| Compound | Symmetry | Method | Remark | Result |
|---|---|---|---|---|
| ML MoTe$_{2}$ on a Nb$_{2}$CS$_{2}$ electrode | - | r²SCAN+rVV10 with HSE06 band edges | this method failed a lab check: a barrier's change between two contacts, against spectra | electron barrier 1.38 eV; hole barrier -0.00135 eV |
| In$_{0.5625}$Ga$_{0.4375}$As$_{0.0625}$Sb$_{0.9375}$/In$_{0.5}$Al$_{0.5}$As$_{0.3125}$Sb$_{0.6875}$, (001) orientation, at the in-plane lattice constant of In$_{0.125}$Al$_{0.875}$Sb | - | HSE06+SOC | - | electron barrier from the first layer into the second 0.324 eV; hole barrier from the first layer into the second 0.394 eV; calculated first layer's gap 0.190 eV; calculated second layer's gap 0.907 eV |
| NdCd(100) [Pm$\bar{3}$m]/NaCl(100) [Fm$\bar{3}$m] interface | - | r²SCAN+rVV10 with HSE06 band edges | this method failed a lab check: a barrier's change between two metals on one substrate; 4f levels left out | electron barrier 0.759 eV; hole barrier 5.93 eV |
| P63mc CdBr2(0001) [4H polytype] on Immm CsS(010) | - | r²SCAN+rVV10 | - | work of separation 0.184 J/m²; shortest distance across 3.32 Å; interface dipole 0.250 eV |
| tetragonal Sr$_{3}$Cd$_{2}$Sb$_{2}$F$_{4}$ | #139 | HSE06 with spin-orbit coupling where it matters, at 300 K | - | density-of-states mass of the holes in HSE06 0.83 mₑ |
| LaGaO$_{3}$/NaSbO$_{3}$, (001) orientation, at the in-plane lattice constant of Ba$_{0.5}$Sr$_{0.5}$TiO$_{3}$ | - | a dielectric-dependent hybrid+SOC | this method failed a lab check: barrier for electrons | electron barrier from the first layer into the second -3.23 eV |
| P-3m1 MgCl2(0001) on Fm-3m PbS(111) | - | r²SCAN+rVV10 with HSE06 band edges | - | valence offset (film less substrate) -5.08 eV; conduction offset (film less substrate) 1.47 eV |
| orthorhombic In$_{2}$ClF | #26 | r²SCAN+rVV10 | - | formation energy -1.39 eV per atom |
| ZnF$_{2}$(110) [P4$_{2}$/mnm]/CdS(10$\bar{1}$0) [P6$_{3}$mc] stack | - | r²SCAN+rVV10 with HSE06 band edges | - | valence offset (film less substrate) -2.62 eV; conduction offset (film less substrate) 1.35 eV |
| SnO$_{2}$(100) [P4$_{2}$/mnm] on a HfS$_{2}$(0001) [P$\bar{3}$m1] substrate, lattice match 2 | - | r²SCAN+rVV10 | - | work of separation 0.282 J/m²; shortest distance across 3.05 Å; interface dipole 0.352 eV |
| Al$_{5}$C$_{3}$N(0001) [P6$_{3}$/mmc]/AlInP$_{2}$(112) [P$\bar{4}$m2] [zincblende (110)] stack | - | r²SCAN+rVV10 with HSE06 band edges | - | valence offset (film less substrate) 0.306 eV; conduction offset (film less substrate) 0.420 eV |
| CaMg$_{2}$N$_{2}$(0001) [P$\bar{3}$m1] on a GeSe(100) [Pnma] substrate | - | r²SCAN+rVV10 | - | work of separation 0.795 J/m²; shortest distance across 1.83 Å; interface dipole -1.21 eV |
| NaBr(100) [Fm$\bar{3}$m] on a CuI(110) [F$\bar{4}$3m] substrate, lattice match 2 | - | r²SCAN+rVV10 | - | work of separation 0.207 J/m²; shortest distance across 2.54 Å; interface dipole -0.621 eV |
| P63/mmc Ti2InN(0001) on R-3m KLaTe2(0001) | - | r²SCAN+rVV10 | - | shortest distance across 3.45 Å; interface dipole 2.24 eV |
| PtSi deposited on In$_{2}$AsP(001) | - | r²SCAN with HSE06 band edges | this method failed a lab check: a barrier's change between two contacts on one III–V crystal; this method failed a lab check: a barrier's change between two nitrides or other such compounds on Si or Ge | electron barrier 0.0601 eV; hole barrier 0.691 eV |
| cubic MnFeCoRh (111) | #216 | r2SCAN | - | surface energy 2.44 J/m² |